Calculated properties

Crystal  Symmetry  Case  Method  Remark  Result
ordered GeS0.25Se0.75  -  Te atom occupying a Se lattice site (site 1 of 2) in a sheet, with 16.7% tellurium  PBEsol+SOC  -  electron affinity 3.4 eV
HgGaTeI  #156  nanosheet, 1L  mBEEF  doubtful  ionization potential 5.9 eV